orthorhombic ordered Hf₁.₅Ti₀.₅Ni [No. 42]
functional: GGA-PBE
rigidity modulus: 21 GPa
tensile modulus: 60 GPa

orthorhombic AlLi₃P₂ [No. 64]
functional: r²SCAN
r2SCAN high-frequency relative permittivity: 6.29